First-principles data

## Rh (space group Fm-3m), solute Al on the (111) surface, unreconstructed, with the B step (close-packed, with a triangular microfacet), on the vicinal (332) surface with terraces 12.3 Å wide, one Al per 8.0 Å of step, with Al in place of a top-layer Rh atom in the terrace's middle
PBEsol results
height relative to the unrelaxed terrace: 0.01 angstrom
minimum Al-Rh distance: 2.66 angstrom